Al vacancy on Al-terminated D023 Al3Zr(110), ideal bulk truncation, energetically most favorable termination / r²SCAN (remark: this method missed its lab check on pure metals' adatoms) / barrier height for migration along the [-110] direction 1.30 eV / Q<sub>∥</sub> (E<sub>f</sub> + E<sub>m</sub>) for diffusion parallel to [-110], stoichiometric crystal at 300 °C 1.99 eV / activation energy for migration across [-110] 1.30 eV / sum of formation and migration energies for diffusion across [-110], stoichiometric composition at 300 °C 1.99 eV
the gas-phase reaction RuBr2 → RuBr + Br / a collision-limit estimate on r2SCAN-D4//PBE0-D3(BJ) (remark: not checked against measurements; spin-orbit coupling is treated only roughly) / upper-bound log10 k(p→∞) at 200 °C, with k in s⁻¹ -23.5 / upper-bound log10 k(p→∞) at 300 °C, with k in s⁻¹ -16.5 / upper-bound log10 k(p→∞) at 400 °C, with k in s⁻¹ -11.6
TiSi2 (Fddd), Mo on Si's site, with a the shortest axis and c the longest / RPBE + defect scattering theory (remark: not checked against measurements) / orientationally averaged specific residual resistivity (dilute limit) 29.6 μΩ cm per at.%
non-crystalline TiO<sub>2</sub> with 4.1 surface OH groups per square nanometer, reaction O-[C6H11]* + Hf(NMe2)4 → O-Hf(NMe2)3* + [C6H11]NMe2 (Hf(NMe2)4 = tetrakis(dimethylamido)hafnium) at a full inhibitor layer of 3-hexyne (bound by hexyne + H* → C6H11*; 2.7 per nm²), 10 Pa gas pressure, 1.46 nm² cell / transition-state theory on optB88-vdW//r2SCAN+rVV10 (remark: not checked against measurements; one patch of a glass that a learned potential made; with estimated vibrations) / log10[k(250 °C)/s⁻¹] for the adsorbed precursor state reacting 0.3
H at an O vacancy site in amorphous Ga Zn oxide with Ga and Zn in the atomic ratio 1:2, average over sites / r²SCAN (remark: a learned potential made the glass; not checked against measurements; the RPA puts such levels lower in energy; some of its traps are shallow in r2SCAN, and may ionise in a larger cell) / transition level ε(1+/1-) measured down from the CBM -0.61 eV / depth of the ε(+1/-1) transition level below the CBM, after any downhill hop at each charge -0.68 eV
amorphous phase of InGaZnO<sub>4</sub> (270 K/ps quench), O atom (bonded to 1 In and 3 Zn; 2.56 Å from the defect) at an O vacancy (charge +2; the missing O was bonded to 1 In, 2 Ga and 1 Zn; nearest metals Ga at 2.1 Å, In at 2.2 Å, Ga at 2.3 Å, Zn at 2.4 Å and Ga at 3.6 Å) / r²SCAN (remark: such values missed their lab check; a learned potential made the glass) / ¹⁷O QCC (C_Q) 2.12 MHz / electric field gradient asymmetry parameter 0.29
CH bound to the Si-terminated (210) face of HfSi (unit cell with b < c < a) / optB88-vdW//rev-vdW-DF2 (remark: the same calculation in rev-vdW-DF2 missed its lab check) / formation energy referenced to gas-phase CH<sub>4</sub> and H<sub>2</sub> 1.04 eV
CaNi<sub>2</sub>Ge<sub>2</sub> (I4/mmm) / RPBE (remark: not checked against measurements) / (ρ₀λ)_a, constant mean free path 9.43 ×10⁻¹⁶ Ω m² / resistivity–mean free path product for transport along c, constant-λ approximation 11.7 ×10⁻¹⁶ Ω m² / ρλ averaged over directions at constant λ 10.1 ×10⁻¹⁶ Ω m²
bare ruthenium(0001), (ethylcyclopentadienyl)(pyrrolyl)ruthenium adsorbed on a full inhibitor layer of acetylacetone (enol) (bound by Hacac → C5H7O2* + ½ H2; 2.5 per nm²), 1.57 nm² periodic slab model / optB88-vdW//r2SCAN+rVV10 (remark: not checked against measurements) / molecular adsorption energy (negative if bound) -1.12 eV
surface obtained by adding 3.4 HBr units per nm² to clean Si(100) with p(2×2) dimer buckling, recoil ejection of Br from the surface, Br recoil perpendicular to and away from the surface, outermost site, 1 Br–Si surface bond, cell area 1.18 nm², 0 K / r2SCAN molecular dynamics (remark: this method missed its lab check on differences between elements' cohesive energies; from the kinematics of one elastic head-on hit from behind, so not a sputtering threshold) / kinematic minimum of the He ion energy for producing the threshold recoil 26.9 eV / kinematic minimum of the Ne ion energy for producing the threshold recoil 7.58 eV / kinematic minimum of the Ar ion energy for producing the threshold recoil 5.49 eV / kinematic minimum of the Kr ion energy for producing the threshold recoil 4.89 eV / kinematic minimum of the Xe ion energy for producing the threshold recoil 5.19 eV / knock-on threshold (incident electron energy) 154 keV
bcc Rb / RPBE + Boltzmann transport with electron-phonon scattering (remark: the same calculation in r2SCAN missed its lab check on Hall coefficients for a constant mean free path) / low-field Hall coefficient R<sub>0</sub> at T = 295 K -6.15 ×10⁻¹⁰ m³/C / phonon-limited μ<sub>H</sub>(295 K) 39 cm²/(V s)
homogeneous gas-phase silylation step SiH<sub>3</sub>Cl + SiH<sub>4</sub> → Si<sub>2</sub>H<sub>6</sub> + HCl / transition-state theory with Eckart tunneling on PW6B95-D3(BJ)//ωB97X-D3(BJ) (remark: not checked against measurements) / log10 of the high-pressure-limit rate constant (cm³ molecule⁻¹ s⁻¹) at 100 °C -44.9 / log10 of the high-pressure-limit rate constant (cm³ molecule⁻¹ s⁻¹) at 200 °C -38.0 / log10 of the high-pressure-limit rate constant (cm³ molecule⁻¹ s⁻¹) at 300 °C -33.4 / log10 of the high-pressure-limit rate constant (cm³ molecule⁻¹ s⁻¹) at 400 °C -30.1
surface reaction TiF<sub>2</sub>_ads + H_ads → TiF_ads + HF_ads on Al-terminated Al<sub>3</sub>Ti(110) / rev-vdW-DF2 (remark: this method missed its lab check; the saddle is only one stage's, and another may be higher; DFT didn't follow the whole path) / energy barrier measured from the isolated adsorbed reactants 2.28 eV
loss of one H atom from adsorbed CHNCC to the Al/Co-terminated CoAl(110) surface, leaving CCNC* and H* / harmonic transition-state theory on rev-vdW-DF2 (remark: this method missed its lab check on barriers; the program warned about an electronic state) / lg(k<sub>fwd</sub>/s⁻¹) at 200 °C 9.3 / lg(k<sub>fwd</sub>/s⁻¹) at 300 °C 10.1 / lg(k<sub>fwd</sub>/s⁻¹) at 400 °C 10.7 / lg(k<sub>rev</sub>/s⁻¹) at 300 °C, site-normalised, unit coverages 6.3
TMS-functionalized α-cristobalite SiO<sub>2</sub>(101) with 2.4 O-TMS and 2.4 OH per nm², F atom (bonded to Si of the surface) of reacted XeF2 (split into Xe (with no bond to the surface), F (on Si) and CH3F (with CH3 from the slab, with no bond to the surface)), 0.61 nm⁻² coverage / r2SCAN ΔSCF on r2SCAN+rVV10 geometries (remark: not checked against measurements; one of several forms of this termination; other products may be lower) / F 1s core-level shift (CLS) from the line of F bound to Xe in gas-phase XeF<sub>2</sub> -0.11 eV / initial-state component of the F 1s binding energy shift with respect to F bound to Xe in gaseous XeF<sub>2</sub> -0.37 eV / final-state contribution to the F 1s core-level shift relative to F bonded to Xe in gas-phase XeF<sub>2</sub> 0.26 eV
B out-diffusion at the stepped Mo(321) surface, θ_B = 1.8 nm⁻², IS: lowest subsurface minimum at depth ≤ 2.15 Å, FS: lowest on-surface minimum / r2SCAN+rVV10 on rescaled rev-vdW-DF2 geometries (remark: not checked against measurements) / overall energy barrier without zero-point correction 1.15 eV
reaction ZnH(OH)(g) + e⁻ → Zn(OH)⁺(g) + H⁻(g) + e⁻ / r2SCAN-D4//ωB97X-D3(BJ) (remark: not checked against measurements) / 0 K thermochemical threshold energy 11.58 eV
isolated neutral He–N diatomic system, lowest state identified, atoms colliding head-on, vs. initial relative kinetic energy / scalar-relativistic CCSD(T) (remark: not checked against measurements) / internuclear separation at closest approach for E = 1000 eV 0.1142 Å / internuclear separation at closest approach for E = 3000 eV 0.0506 Å
RuO2 (P42/mnm), interstitial H, under 1 bar of H2, if no compound forms / RPBE on rescaled r2SCAN geometries (remark: not checked against measurements; run without spin, though r2SCAN would give the crystal moments) / log₁₀ solubility of H (H/host atomic ratio) at 100 °C -4.6 / log₁₀ solubility of H (H/host atomic ratio) at 400 °C -4.1 / log₁₀ solubility of H (H/host atomic ratio) at 800 °C -3.9
zinc blende InAs, Hf<sub>In</sub> center, charge state +1 / HSE / nearest-neighbor Hf–As distance (4 As atoms) 2.60 Å / Hf–As bond-stretching force constant (4 nearest As neighbours) 7.3 eV/Å²
bare RuAl (110) substrate, surface Al atom (bonded to 6 Ru and 4 Al, and to Zr of the adsorbate; level with the adsorbate-free surface's top heavy atom) beside intact adsorbed Zr(NMe2)4, 1.00 nm⁻² coverage / r2SCAN ΔSCF on r2SCAN+rVV10 geometries (remark: its lab check passed, but had no case like this) / Al 2p3/2 CLS relative to the substrate component 0.19 eV / initial-state term of ΔE<sub>B</sub>(Al 2p3/2) relative to the substrate line 0.37 eV / Al 2p3/2 core-level shift from the substrate line (final-state part only) -0.18 eV
SiMe3Cl adsorbed on bare hexagonal La2O3(0001), coverage 0.83 per nm², reacted: split into SiC3H9 (on O) and Cl (on La), 1 Si-Cl bond opened / HSE06-D3//r2SCAN+rVV10 (remark: not checked against measurements; other products may be lower) / reactive chemisorption energy, gas-phase reference (negative = exothermic) -2.69 eV
MeCpH adsorbed on Al/Sc-terminated Al3Sc(111), MeCpH: 1-methylcyclopentadiene / rev-vdW-DF2 (remark: this method missed its lab check) / E<sub>ads</sub> (negative if bound) -1.25 eV / formation energy referenced to gas-phase CH<sub>4</sub> and H<sub>2</sub> 5.22 eV
the reaction SiBr2N(CH3)2* → SiBrN(CH3)2* + Br* on Si-terminated ZrSi2(021) (axes c < a < b) / rev-vdW-DF2 (remark: not checked against measurements) / reaction energy with each species adsorbed separately -0.81 eV
amorphous In-Ga-Zn-O (In:Ga:Zn = 2:1:3), In atom (neighbours O at 2.11, 2.18, 2.23, 2.23, 2.27 and 2.27 Å; nearest metal In at 3.15 Å; 4.1 Å from the defect) at an O vacancy (charge +1; the missing O was bonded to 2 In, 1 Ga and 1 Zn; nearest metals Ga at 1.8 Å, In at 2.3 Å, In at 2.4 Å, Zn at 2.5 Å and Ga at 3.2 Å) / HSE06 on r2SCAN geometries (remark: not checked against measurements; a learned potential made the glass; it may ionize in a larger cell; this method's Ga and In couplings were 30 to 70% too small in two measured radicals; the isotropic part lacks core polarization; this form is never the stable one in HSE06) / A<sub>iso</sub>(¹¹⁵In) 179 MHz / smallest-magnitude principal value of the ¹¹⁵In hyperfine tensor 178 MHz / intermediate-magnitude principal value of the ¹¹⁵In hyperfine tensor 179 MHz / ¹¹⁵In hyperfine coupling tensor principal component (largest in magnitude) 181 MHz
clean (100) facet of the cubic polymorph of TaN (distorted structure), Si atom (in C3H10NSi; bonded to N and 3 C) of reacted SiMe3(NHSiMe3) (split into C3H10NSi (on Ta) and C3H9Si (on Ta)), 0.65 nm⁻² coverage / RPBE ΔSCF on r2SCAN+rVV10 geometries (remark: its lab check passed, but had no case like this; the thin slab distorts; the surface is metastable, as it has a lower form; the slab is probably too thin, so it may be 0.4 eV off; other products may be lower) / Si 2p3/2 core-level binding energy relative to E<sub>F</sub> (calibrated against one experimental peak) 101.09 eV
an O vacancy with added F near the interface of amorphous HfO2 on amorphous InGa3Zn2O8, 1.0 Å into the amorphous HfO2 from interface 1 / HSE (remark: one site in one model) / net spin moment, q = +1 0.00 μ_B / d(F–Hf), shortest bond of the F atom, q = +1 2.217 Å / IAO partial charge on F (charge state +1) -0.50 e
Al_Ga + F near the interface of amorphous Al<sub>2</sub>O<sub>3</sub> on amorphous InGaZnO<sub>4</sub>, a-InGaZnO<sub>4</sub> side of interface 1, d = 2.2 Å / HISS (remark: one site in one model; a metastable level in HSE06; an unsure charge correction; the same calculation in HSE06 missed its lab check) / defect level (0/-1) above E<sub>V</sub> of a-InGaZnO<sub>4</sub> 1.29 eV
clean (100) surface of TiN, reaction SiMe(NMe2)3 → C7H20N3Si* + H* (by C-H scission, on the surface's metal atoms; SiMe(NMe2)3 = tris(dimethylamino)(methyl)silane), 10 Pa gas pressure, 1.16 nm² cell / transition-state theory on r2SCAN+rVV10 (remark: this method missed its lab check on sticking probabilities) / Arrhenius activation energy E<sub>a</sub> with the adsorbed state as initial state, T = 250 °C 1.50 eV / log10 of the prefactor of the reaction from the adsorbed state in s⁻¹ at 250 °C 12.7 / log10[k(250 °C)/s⁻¹] for the adsorbed precursor state reacting -1.8 / log k<sub>b</sub> (base 10, backward reaction, s⁻¹) at 250 °C 1.0 / log10 of the reaction probability per surface collision at 250 °C -11.6
the gas-phase reaction Hf(CH3O)3Cp + SiH3NHSiH3 → Hf(N(SiH3)2)(CH3O)3 + CpH, second reactant: a molecular model of an imide bridge; surface modeled: silicon nitride / ωB97X-D3(BJ) / activation entropy ΔS‡ at 298 K and 1 bar for the singlet pathway from isolated reactants -211.6 J/(mol K) / vibrational zero-point component of Δ‡H on the singlet PES referenced to the separated reactants -7.8 kJ/mol
amorphous In-Ga-Zn oxide (In:Ga:Zn = 2:2:1), O atom (bonded to 1 In, 1 Ga and 2 Zn; to 1 Ga and 2 Zn without the defect; 3.34 Å from the defect) at interstitial H (charge -1; as a hydroxyl; nearest metals Zn at 2.2 Å, In at 2.5 Å, In at 2.6 Å, Ga at 2.7 Å and Zn at 2.7 Å) / LAK on r2SCAN geometries (remark: such values missed their lab check; a learned potential made the glass; metals trap two of the electrons, and in HSE06 such forms are almost never as stable as charge +1; includes a lasting rearrangement of the glass) / ¹⁷O QCC (C_Q) 3.33 MHz
hydrogen interstitial close to the amorphous SiO<sub>2</sub>/amorphous InGaZnO<sub>4</sub> interface, on the a-SiO<sub>2</sub> side, 1.5 Å from interface 1, bonds: 1 O at charge +1, 1 In and 1 Zn at charge -1 / TASK (remark: one site in one model; one charge is only metastable; not converged with the cell's size; its depth differs with its charge; the same calculation in HSE06 missed its lab check) / defect level (+1/-1) above E<sub>V</sub> of a-InGaZnO<sub>4</sub> 3.38 eV